First-principles data

crystal	system	method	remark	result
a free-standing (111) film of 5 cation layers cut from polar orthorhombic (Pca21) ZrO2	polar axis c, with 1 HF taken up on each face per 46 Å² cell	one-shot HSE06 on r²SCAN+rVV10 orbitals and geometries	this method missed its lab check; it may have no barrier to the lower form; sensitive to the arrangement of H; only metastable; the k-mesh can miss a band edge	ionisation potential from the bulk valence band maximum at the positively polarised face 7.82 eV; bulk-referenced IP on the negative side of the polarization 9.31 eV
a free-standing (101) film of 4 cation layers cut from polar orthorhombic (Pca21) Hf0.5Zr0.5O2	polar axis c, Hf and Zr in alternate planes, bare	HSE06 on r²SCAN+rVV10 geometries	not checked against measurements; the k-mesh can miss a band edge	ionization energy at the positive polar face 6.00 eV; ionization energy of the negative polar surface 7.00 eV; χ (P⁺ surface) 1.62 eV; E_vac − E_CBM at the negative polar face 2.63 eV; calculated electronic band gap (counting any surface states) 4.38 eV
slab model of the monoclinic HfO2 (010) surface (P21/c, free-standing, 6 cation layers)	without adsorbed species	HSE06 on r²SCAN+rVV10 geometries	this method missed its lab check; the k-mesh can miss a band edge	ionisation potential from the bulk valence band maximum averaged over the two faces 9.02 eV